When BaHg2CoO5 [I4/mcm, no. 140] is calculated with DFT (r2SCAN), the ρ_calc is 8.76 g/cm³, the formation energy with respect to competing phases is 234 meV per atom, the cohesive energy E_c is 3.51 eV per atom and the DOS(E_F) is 0.03 per eV per atom.

We ran DFT (r2SCAN) on MnFeAs [P-62m] and found that its ρ_calc is 7.86 g/cm³, its formation energy with respect to competing phases is 94 meV per atom, its cohesive energy E_c is 3.79 eV per atom and its DOS(E_F) is 0.41 per eV per atom.

When spinel MnCr2O4 is calculated with DFT (r2SCAN), the ρ_calc is 4.97 g/cm³ and the cohesive energy E_c is 5.43 eV per atom. In experiments on it, the density is 4.97 g/cm³ (cubic, 293 K).

When Er2MgTe4 [Fd-3m, no. 227] is calculated with DFT (PBE), the ρ_calc is 5.90 g/cm³ and the formation energy with respect to competing phases is 14 meV per atom.

When ZnPH [Cc] is calculated with DFT (r2SCAN), the ρ_calc is 3.25 g/cm³ and the formation energy with respect to competing phases is 60 meV per atom.

When Li2CrVO4 [P2/m, no. 10] is calculated with r2SCAN+U, the ρ_calc is 4.25 g/cm³ and the formation energy with respect to competing phases is 3 meV per atom.

When Fe3Cr5O12 [R3, no. 146] is calculated with DFT (r2SCAN), the ρ_calc is 5.27 g/cm³, the formation energy with respect to competing phases is 13 meV per atom and the cohesive energy E_c is 5.42 eV per atom.

When PrMn3Te2O12 [P1, no. 1] is calculated with DFT (r2SCAN), the ρ_calc is 5.62 g/cm³.

When CdAuF7 [P-1, no. 2] is calculated with DFT (r2SCAN), the ρ_calc is 6.31 g/cm³, the formation energy with respect to competing phases is 14 meV per atom and the cohesive energy E_c is 2.69 eV per atom.

We ran DFT (r2SCAN) on SmNiBi [F-43m] and found that its ρ_calc is 9.98 g/cm³ and its formation energy with respect to competing phases is 24 meV per atom.

When Li2BeTeBr2 [P3m1, no. 156] is calculated with DFT (r2SCAN), the ρ_calc is 3.56 g/cm³, the formation energy with respect to competing phases is 37 meV per atom and the cohesive energy E_c is 3.26 eV per atom.

When Sr2ScVO6 [C2/m, no. 12] is calculated with DFT (r2SCAN), the ρ_calc is 5.00 g/cm³, the formation energy with respect to competing phases is 63 meV per atom and the cohesive energy E_c is 6.18 eV per atom.

When HoLuPt [P-62m] is calculated with DFT (PBE), the ρ_calc is 12.27 g/cm³, the formation energy with respect to competing phases is 43 meV per atom and the DOS(E_F) is 1.03 per eV per atom.

When OsO3 [Pm-3m, no. 221] is calculated with DFT (r2SCAN), the ρ_calc is 7.63 g/cm³, the cohesive energy E_c is 5.21 eV per atom and the DOS(E_F) is 0.37 per eV per atom.

When MgCO3 [P2_13, no. 198] is calculated with DFT (r2SCAN), the ρ_calc is 2.91 g/cm³, the formation energy with respect to competing phases is 106 meV per atom and the cohesive energy E_c is 5.67 eV per atom. As measured, MgCO3 (R-3c) has a cohesive energy of 2707.7 kJ/mol (298 K). As measured, MgCO3 (magnesite, R-3c) has a density of 2.958 g/cm³.

When Pd(OH)2 [P-3m1, no. 164] is calculated with r2SCAN+rVV10, the ρ_calc is 5.31 g/cm³, the formation energy with respect to competing phases is 212 meV per atom and the cohesive energy E_c is 3.64 eV per atom.

We ran DFT (r2SCAN) on CuMo2O7 [P-1] and found that its ρ_calc is 5.01 g/cm³, its formation energy with respect to competing phases is 56 meV per atom and its cohesive energy E_c is 5.27 eV per atom.

When Cr3OsO6(OH)2 [C2/m, no. 12] is calculated with DFT (r2SCAN), the ρ_calc is 6.35 g/cm³, the formation energy with respect to competing phases is 9 meV per atom and the cohesive energy E_c is 5.10 eV per atom.

When CaSnF6 [R-3, no. 148] is calculated with DFT (r2SCAN), the ρ_calc is 3.32 g/cm³ and the cohesive energy E_c is 4.65 eV per atom.

When InBi [P6/mmm] is calculated with DFT (r2SCAN), the ρ_calc is 8.92 g/cm³, the cohesive energy E_c is 2.28 eV per atom and the DOS(E_F) is 0.471 per eV per atom.

When Li2SrP4O12 [C2, no. 5] is calculated with DFT (PBEsol), the ρ_calc is 2.81 g/cm³.

When nisbite (NiSb2) is calculated with r2SCAN+rVV10, the ρ_calc is 8.02 g/cm³, the formation energy with respect to competing phases is -26 meV per atom, the cohesive energy E_c is 3.71 eV per atom and the DOS(E_F) is 0.44 per eV per atom. Measurements on it find a density of 7.979 g/cm³ (marcasite, 298 K).

When NaLiFeO3 [Fdd2, no. 43] is calculated with r2SCAN+U, the ρ_calc is 3.83 g/cm³ and the formation energy with respect to competing phases is 20 meV per atom.

We ran r2SCAN+U on CoFe4AlO8 [C2/m, no. 12] and found that its ρ_calc is 4.96 g/cm³ and its formation energy with respect to competing phases is 37 meV per atom.

When Hf9Re4Si [P63/mmc] is calculated with DFT (r2SCAN), the ρ_calc is 14.49 g/cm³, the formation energy with respect to competing phases is -19 meV per atom, the cohesive energy E_c is 6.99 eV per atom and the DOS(E_F) is 0.61 per eV per atom.

We ran DFT (r2SCAN) on Hf2Te [P63/mmc] and found that its ρ_calc is 11.41 g/cm³, its formation energy with respect to competing phases is 85 meV per atom, its cohesive energy E_c is 5.49 eV per atom and its DOS(E_F) is 0.35 per eV per atom.

We ran DFT (r2SCAN) on ZrTa4C5 [R-3m] and found that its ρ_calc is 12.69 g/cm³, its formation energy with respect to competing phases is 3 meV per atom, its cohesive energy E_c is 8.33 eV per atom and its DOS(E_F) is 0.28 per eV per atom.

We ran DFT (r2SCAN) on CuWO3F2 [P2_1/m, no. 11] and found that its ρ_calc is 6.23 g/cm³ and its cohesive energy E_c is 5.29 eV per atom.

When Gd3Ni2 [Pnma, no. 62] is calculated with DFT (PBE), the ρ_calc is 8.28 g/cm³, the formation energy with respect to competing phases is 61 meV per atom, the cohesive energy E_c is 4.39 eV per atom and the DOS(E_F) is 0.87 per eV per atom.

We ran DFT (r2SCAN) on Li2SrIr3 [P6/mmm, no. 191] and found that its ρ_calc is 11.06 g/cm³, its cohesive energy E_c is 4.62 eV per atom and its DOS(E_F) is 0.33 per eV per atom.

We ran DFT (r2SCAN) on MnCoSi4 [Pmmm, no. 47] and found that its ρ_calc is 5.01 g/cm³, its cohesive energy E_c is 4.69 eV per atom and its DOS(E_F) is 0.14 per eV per atom.

When Rb4GeO4 [P21/c] is calculated with DFT (r2SCAN), the ρ_calc is 4.24 g/cm³, the formation energy with respect to competing phases is -56 meV per atom and the cohesive energy E_c is 3.79 eV per atom.